First-principles data

1. MgCoF4 (space group Cmmm), (010) surface, 6.6 Å film: PBE+U (remark: doubtful: it includes the strain energy of another functional's geometry) surface formation energy 0.51 J m-2
2. trigonal TiSSe (space group P-3m1): PBE+D3(BJ) unit-cell edge length a 3.380 Å, c 11.98 Å, density 4.454 g/cm3, mean nearest-neighbor separation 2.466 Å, mean interlayer spacing ⟨d⟩ 5.988 Å
3. trigonal SiGe (space group P-3m1), Ga_{Si} center, 1 in 18: PBE substitution energy 0.20 eV
4. monoclinic SnSSe (space group Cm), two-dimensional crystal, 2 layers: PET-OMat-S+D3(BJ) (machine-learned potential) energy of cleavage 0.34 J m-2
5. cubic SiGe7 (space group P-43m): PW91 theoretical electronic band gap 0.00 eV
6. Sc4SeS5, V_{S}^{0} center (site 3 of 5) in a sheet, 30-atom cell: r2SCAN+D3(BJ)-ATM (remark: doubtful) electron affinity (EA) 5.00 eV
7. fcc Co (001) surface, 8.7 Å film: RPBE magnetic moment per atom 1.71 μB/atom
8. InAl2Sb3 (space group P3m1), (11-20) surface, 4.4 Å film: PET-OMAD-S+D3(BJ) (machine-learned potential) surface formation energy 0.69 J m-2